We ran PET-OMat-S (machine-learned potential) on PdAu2InSn (space group P3m1) and found that its average volume per atom is 22 Å³/atom.